Simulation summary

Crystal & Symmetry & Case & Functional & Remark & A_iso(⁴⁷Ti) [MHz] & Anisotropic HFCC b(⁴⁷Ti) in A∥ = A_iso + 2b [MHz] & Nuclear quadrupole coupling constant CQ of ⁴⁷Ti [MHz] & N↑ − N↓ in the atom's Voronoi cell [electrons] \\
\hline
anatase TiO2 & I4_1/amd, No. 141 & N_O, charge 0, spin 1/2, about C2v symmetry, nucleus: Ti with 5 O at 1.92 to 2.00 Å and 1 N at 2.07 Å, 2.07 Å from the atom with the most spin & PBEsol on HSE06 geometries & this charge is never the stable one & 2.66 & -0.44 & -7.02 & 0.014 \\